Simulation summary

Q: What does HSE06-D3(BJ)//r2SCAN+rVV10 give for the reaction Al(acac)* + 2 F* → Al vacancy + AlF2(acac)(g) at a top Al atom (originally bonded to 3 O and 3 F) on (0001) surface of fluorinated α-Al$_2$O$_3$, 15.3 F atoms/nm² (1.37 nm² supercell) (remark: not checked against measurements)?
A: The energy required for desorption of the etch product is 2.00 eV.

Q: What does r2SCAN+rVV10 give for a free-standing (010) slab of polar orthorhombic (Pca21) Hf$_{0.5}$Zr$_{0.5}$O$_2$ with 6 cation layers (pristine surfaces, applied biaxial strain +3%, c-axis polarization, Hf and Zr occupying alternate cation planes) (remark: not checked against measurements)?
A: The mean bond length in cation plane 1 from each surface, averaged over both sides is 2.079 Å, the mean bond length in cation plane 2 from each surface, averaged over both sides is 2.159 Å and the mean bond length in cation plane 3 from each surface, averaged over both sides is 2.162 Å.

Task: estimate the transition-state theory on optB88-vdW//r2SCAN+rVV10 result for SiH3Cl adsorbed on Si(100)-(2×1), with one H on each dimer atom (1.18 nm² cell, gas at 10 Pa) (remark: not checked against measurements).
Answer: lg θ$_{eq}$ for molecular adsorption at 250 °C, with no reactions considered -8.6

Q: What does r2SCAN+rVV10 give for scandium-doped wurtzite GaN (25% of cation sites) with dopants only in alternate basal planes (no external stress, supercell composition Ga$_{36}$Sc$_{12}$N$_{48}$) (remark: not checked against measurements)?
A: The square of the thickness-mode electromechanical coupling factor k$_t$ is 4.4 %.

Task: estimate the r2SCAN+rVV10 result for tetragonal (P42/nmc) Hf0.5Zr0.5O2 with Mn on 9.38% of the cation sites and compensating vacancies on 4.69% of the O sites (stress-free, one quasi-random Zr15Hf14Mn3O61 cell) (remark: the tetragonal cell is distorted, and is tetragonal only on average).
Answer: Born effective charge Z* of Mn (average) 2.56 e, Born effective charge Z* of Hf (average) 5.24 e, Born effective charge Z* of Zr (average) 5.31 e and Born effective charge Z* of O (average) -2.64 e

Q: What does transition-state theory on HSE06-D3(BJ)//r2SCAN+rVV10 give for the reaction MoO2Cl2 → MoO2Cl* + Cl* at a full inhibitor layer of acetylacetone (enol) (bound by Hacac + OH* → C5H7O2* + H2O; 3.3 per nm²) on amorphous HfO2 with 6.7 OH per nm² (1.19 nm² cell, gas at 10 Pa) (remark: not checked against measurements; from a constrained structure, not a true saddle; one patch of a glass that a learned potential made; the top may be a constrained point on the way into the layer; with estimated vibrations)?
A: The log10 of the rate constant from the adsorbed state in s⁻¹ at 400 °C is 5.4.

Q: What does PBE0-D3(BJ)//ωB97X-D3(BJ) give for the gas-phase dissociative ionization e⁻ + AsHMe → AsMe⁺ + H + 2 e⁻ (remark: not checked against measurements)?
A: The thermochemical onset at 0 K is 11.43 eV.

Task: estimate the transition-state theory on optB88-vdW//r2SCAN+rVV10 (no better than guessing on published processes) result for the initial uptake of Hf(NO3)4 with no inhibitor on adsorbate-free Cu(111) paired with AlN(0001) bearing one NH$_2$ or NH$_3$ on each surface Al atom in a 3:1 ratio (precursor pressure of 10 Pa) (remark: r2SCAN+rVV10 missed its lab check on sticking probabilities; first steps on ideal surfaces, not a film's selectivity; this approach missed its lab check on selectivity; uptake on AlN may be too high; uptake on Cu(111) may be too high).
Answer: log10 uptake rate on Cu(111) minus log10 uptake rate on AlN at 150 °C 17.3, log10 uptake rate on Cu(111) minus log10 uptake rate on AlN at 250 °C 15.2 and log10 uptake rate on Cu(111) minus log10 uptake rate on AlN at 350 °C 13.8

Q: What does r2SCAN+rVV10 give for the band of the symmetric Si-C stretch of CH3 bonded to Si (mixed with the rock of CH3 bonded to Si; 2 modes per cell) at the reacting site after the step N-H* + SiMe3(NMe2) → N-SiMe2(NMe2)* + CH4 on β-Si$_3$N$_4$(0001) surface terminated with 6.0 NH$_2$ and 6.0 NH per nm² (1.5 nm² surface cell) (remark: the product may have lower forms)?
A: The d$_{avg}$ of the bonds involved in the stretching mode is 1.871 Å, the Cartesian force constant of the bonded pair projected onto the bond axis is 14.4 eV/Å² and the relative contribution of the named vibration to the band is 23 %.

Task: estimate the RPBE on rescaled r2SCAN geometries result for an isolated 0.71 nm thick (100) slab of CoSi$_2$ [Fm$\bar{3}$m, No. 225] (5 atomic planes, Si termination on each side, ordered H adsorption on the top surface at 7.1 atoms nm⁻², [001] transport at 300 K) (remark: not checked against measurements).
Answer: ballistic Landauer conductance per width 6.80 G₀/nm, ballistic conductance per unit cross-sectional area 0.734 ×10¹⁵ S/m², bulk-normalized ballistic conductance per area 0.932, σ/σ$_{bulk}$ (same constant τ) 0.745 and G$_{bal}$/G$_{bal}$,clean along the same crystal direction 0.988

Q: What does hybrid DFT (HSE06) give for an argon interstitial defect (Ar$_{\mathrm{i}}$) in tetragonal rutile SnO$_2$ (remark: the carriers may be the host's own; a lower state may be missing; the host's gap may be too narrow; this method missed its lab check)?
A: The transition level (2+/0) above E$_v$ is 1.39 eV and the transition level (2+/0) below E$_c$ is 1.47 eV.

Task: estimate the r2SCAN+rVV10 result for the reaction Si-O + HCl → Si-Cl + H-O of one molecule with one Si-O bond in phosphosilicate glass with one P to eight Si (modelled as Si32P4O74) (at one 1.63 Å bond picked as typical, with the attacked Si bonded to 4 O, and the leaving O to 2 Si at an angle of 156° to the bond) (remark: the glass is a bond-switching model; the highest of 3 saddles; rough, as the saddle's unstable mode wasn't resolved; a higher saddle may lie on the way).
Answer: zero-point correction to E$_{TS}$, with the free gas and the empty glass as reference 0.12 eV

Task: estimate the LAK on r2SCAN geometries result for an O atom (bonded to 4 In at 2.10 to 2.21 Å) (the higher in coupling of 2 such) in amorphous In2O3 (defect-free, quenched sample 4) (remark: such values missed their lab check; a learned potential made the glass).
Answer: ¹⁷O quadrupolar coupling constant C_Q -1.05 MHz

Q: What does r2SCAN + defect scattering theory give for Al on Ni's site in NiAl [Pm-3m] (remark: not checked against measurements)?
A: The dρ_0/dc (c → 0) is 2.86 μΩ cm per at.%.

Task: estimate the DD-PBE0 result for interstitial H in amorphous InGaZnO4 of low density (5.53 g/cm³) (168-atom sample no. 7) (remark: a learned potential made the glass; not checked against measurements).
Answer: depth of the (+1/-1) level below the conduction band edge with each charge state at its most stable site and only the hydride counted at -1 -0.09 eV and E$_C$ − ε(+1/-1) with each charge state at its lowest-energy site 0.18 eV

Task: estimate the PBE0-D3(BJ)//ωB97X-D3(BJ) result for the SiH$_2$ClSiH$_2$ + H⁺ + 2e⁻ channel in the electron ionization of gas-phase Si$_2$H$_5$Cl (parent molecule: chlorodisilane) (remark: not checked against measurements).
Answer: thermochemical onset at 0 K 17.20 eV

Q: What does ωB97M(2)//PBE0-D3(BJ) give for the gas-phase reaction Si(GeH3)F3 → SiF3 + GeH3?
A: The bond dissociation enthalpy (BDE) at 298 K is 332.6 kJ mol⁻¹.

Task: estimate the optB88-vdW//rev-vdW-DF2 result for the (103) surface of Al$_3$Ti [I4/mmm, No. 139] (outer planes as cut: Al/Al/Al/Ti at depths of 0.0/0.6/1.1/1.7 Å, axes: 3.8 × 3.8 × 8.6 Å) (remark: not checked against measurements).
Answer: γ$_{surf}$ (at mid-range chemical potentials) 1.51 J m-2

Task: estimate the BEEF-vdW on rescaled rev-vdW-DF2 geometries result for Ta in place of one Al atom 2.1 Å below the Al/Co-terminated CoAl(110) surface (remark: the same calculation in rev-vdW-DF2 missed its lab check on pure metals).
Answer: substitution energy of Ta for Al relative to bulk Ta and bulk Al 0.36 eV and segregation energy E$_{seg}$ with respect to the same type of site at a depth of 4.1 Å (negative if this site is favoured) -0.39 eV

Task: estimate the DFT (r2SCAN) result for Al substituting for Sc at the Σ5 (210)[001] symmetric tilt grain boundary in L12 Al3Sc (substituting on the most open Sc site, one antisite atom per 1.12 nm²) (remark: not checked against measurements).
Answer: impurity segregation energy with respect to a substitutional lattice site in bulk Al$_3$Sc (negative if bound) -0.19 eV

Task: estimate the r2SCAN+rVV10 result for Ta single atom + V_Te(top) in free-standing 1H-MoTe$_2$ monolayer (adsorbed state for incidence from below).
Answer: Bader partial charge of tantalum 0.85 e, Ta magnetic moment (Hirshfeld) 0.01 Bohr magnetons, total magnetisation 1 Bohr magnetons, minimum Ta–Mo distance 2.56 Å and minimum Ta–Te distance 2.85 Å

Task: estimate the r2SCAN+rVV10 result for the reaction Hf(NMe2)4 → C8H23HfN4* + H* (by C-H scission; Hf(NMe2)4 = tetrakis(dimethylamido)hafnium) at a full inhibitor layer of trimethylamine (bound by NMe3 → C3H8N* + ½ H2; 3.4 per nm²), less one molecule per cell, on clean tungsten (110) surface (surface cell area 1.48 nm²) (remark: not checked against measurements).
Answer: E$_{TS}$ relative to the separated reactants -0.04 eV, E$_a$ from the adsorbed state 0.86 eV, increase in TS energy caused by the inhibitor, relative to the uninhibited surface, each at its best site 3.58 eV and reaction energy to the adsorbed products, relative to the separated reactants -1.50 eV

Q: What does DFT (r2SCAN) give for a Zn atom (bonded to 4 O at 1.94 to 2.13 Å) in amorphous Ga-Zn mixed oxide with a molar Ga-to-Zn ratio of 1:2 (undefected host, quenched structure no. 1) (remark: such values missed their lab check; a learned potential made the glass)?
A: The ⁶⁷Zn NMR quadrupolar coupling parameter C_Q is 24.4 MHz and the EFG asymmetry parameter η is 0.76.

Q: What does r2SCAN with semicore states give for an In atom (bonded to 5 O at 2.04 to 2.22 Å) in amorphous In-Ga oxide (In:Ga = 2:1) (defect-free, quenched sample 1) (remark: such values missed their lab check, which had only other elements; a learned potential made the glass)?
A: The ¹¹⁵In quadrupole coupling C_Q (eQV_zz/h) is -131 MHz.